formula & symmetry & theory & bulk modulus [GPa] \\
\hline
MgCd$_{2}$ZnSe$_{4}$ & Cm & DFT (PBEsol) & 53 \\
ScAlGa & Cmcm & hybrid DFT (HSE06) & 88 \\